At the PET-OMAD-S (machine-learned potential) level, Zn_Sn in IrSn2 (Fm-3m) (on 1 of 16 sublattice sites) shows a substitution energy of 0.55 eV. According to PBEsol, Zn_Ga (site 4 of 4) in Ga4Al3N7 (Cm) (on 1 of 8 sublattice sites) has a substitution energy of 2.57 eV. At the BEEF-vdW level, the (110) surface of Sc5Pd4Zn (P4/mmm) (9.2 Å film) shows a vacuum work function of 3.75 eV. According to r2SCAN, Y3RhPd2Ga3 (P-62m) has an atomic volume of 19.4 Å3/atom. At the r2SCAN level, W5Mo3(10-10) surface (R32) (4.1 Å thick) shows a vacuum work function of 4.34 eV. According to r2SCAN, Ir2Rh3(010) surface (P2_1/m) (5.7 Å thick) has a vacuum work function of 5.14 eV. According to AM05, BaSrNiMoO6 (F-43m) has a net magnetization of 0.20 μB per atom. At the r2SCAN level, the (010) surface of Ca2O2Cl3 (C2/m) (10.0 Å film) shows an avg. NN distance rNN of 2.207 Å, a separation of the film's two opposite outermost atomic planes of 9.294 Å and a shortest interatomic contact of 1.316 Å.